With HSEsol, we obtain for Cs2 F6 Pt1 [P-3m1, no. 164] a calculated VBM–CBM gap of 4.90 eV.
Calculations on the (001) surface of MoNi2 [Cmcm] (8.3 Å film) with r2SCAN yield an avg. NN distance r_NN of 2.512 Å, a film thickness t from the outermost nuclear positions of 6.208 Å and a separation of the closest pair of atoms of 2.506 Å.
Calculations on Cu_Co^{×} in Co1 Cu4 Ni3 [P4mm, no. 99] (32-atom cell) with r2SCAN yield an electronic DOS in a window of about ±0.4 eV centered on the Fermi energy of 0.720 states/eV per atom, a near-E_F spin polarization of -57.10 %, a net spin magnetisation per cell of 12.67 μ_B and a largest on-site spin moment of 2.073 μ_B.
With PBEsol, we obtain for the (11-20) face of Co1 Ni5 [P-6m2, no. 187] (6.1 Å film) a net spin moment of 0.89 Bohr magnetons per atom.
Calculations on the (010) face of Al1 As3 In4 P2 [Cm, no. 8] (4.2 Å film) with LDA (remark: doubtful: it includes the strain energy of another functional's geometry) yield a surface energy γ of 0.62 J/m2.
With PET-OMat-S (machine-learned potential), we obtain for the (100) face of Ag8 Sb1 [I4/mmm, no. 139] (13.0 Å film) a surface energy γ of 0.79 J/m2.
Calculations on Br2 Cl4 Mo1 Rb2 [I4/mmm, no. 139] with PET-OMat-S (machine-learned potential) yield a volume per atom of 31.9 Å^3/atom.
With r2SCAN, we obtain for Ir_Co (site 1 of 5) in Co5 Cu4 Ni1 [P3m1, no. 156] (6.67% Ir) an electronic DOS in a window of about ±0.4 eV centered on the Fermi energy of 0.702 states/eV per atom, a near-E_F spin polarization of -56.59 %, a net spin magnetisation per cell of 27.66 μ_B and a largest on-site spin moment of 1.914 μ_B.
With SevenNet-0 (machine-learned potential), we obtain for the (11-20) face of Pd1 Pt1 Si4 [R-3m, no. 166] (6.1 Å film) a surface energy γ of 0.59 J/m2.
With PBEsol, we obtain for the (001) face of Ir1 K2 O4 [C2/m, no. 12] (17.4 Å film) an electronic DOS in a window of about ±0.2 eV centered on the Fermi energy of 0.579 states/eV per atom, a near-E_F spin polarization of 93.31 % and a largest on-site spin moment of 0.373 μ_B.
Calculations on Al1 Co4 [C2/m, no. 12] with PBEsol yield a volume per atom of 11.0 Å^3/atom.
With r2SCAN, we obtain for a neutral In interstitial in In4GaN5 [Imm2] (30-atom cell) a maximum change in position of a host atom of 2.271 Å.